With ωB97X-D3(BJ), we obtain for the gas-phase reaction Al(CH3CH(CH3)O)(CH3)2 + HOSiH2OSiH2OH → Al(OSiH2OSiH2OH)(CH3CH(CH3)O)(CH3) + CH4 (path: direct proton transfer from the second OH; second reactant: a molecular model of a pair of neighbouring silanols; surface modeled: silica) a molar entropy of the transition structure for elementary step 1 of 2 on the singlet PES relative to the separated reactants (298 K, 1 bar) of -230.0 J/(mol K) and a ΔZPVE (TS minus isolated reactants, singlet PES, step 1 of 2) of -0.8 kJ/mol.

Calculations on an O atom (bonded to 1 In, 1 Ga and 1 Zn; 3.29 Å from the defect) at an O vacancy holding one H (charge +1; as H on metal; the missing O was bonded to 1 In and 2 Ga; nearest metals Ga at 1.9 Å, Ga at 1.9 Å, In at 2.7 Å, Zn at 3.4 Å and In at 3.5 Å) in amorphous In-Ga-Zn-O (In:Ga:Zn = 1:3:2) with LAK on r2SCAN geometries (remark: such values missed their lab check; a learned potential made the glass) yield a ¹⁷O quadrupole coupling C_Q (eQV_zz/h) of -2.91 MHz.